{"formula": "GaN", "case": "complex of lithium at an interstitial site and an iron substitutional on gallium, charge +1, spin 5/2, about Cs symmetry, nucleus: Ga with 4 N at 1.94 to 1.95 Å, 3.19 Å from the atom with the most spin, mean of 2 alike, the lower in isotropic coupling's size of 2 such", "xc": "PBEsol on HSE06 geometries", "⁶⁹Ga nuclear quadrupole coupling eQV_zz/h [MHz]": -4.77, "net unpaired spin inside the atomic Voronoi polyhedron [electrons]": 0.013}
{"formula": "monoclinic Ga2O3", "case": "rhenium substitutional on gallium, charge +2, spin 1, on the Ga site with 6 O at a mean 2.00 Å, about C1 symmetry, nucleus: Ga with 4 O at 1.81 to 1.92 Å, 3.41 Å from the atom with the most spin", "xc": "PBEsol on HSE06 geometries", "⁶⁹Ga nuclear quadrupole coupling eQV_zz/h [MHz]": 31.1, "net unpaired spin inside the atomic Voronoi polyhedron [electrons]": 0.010}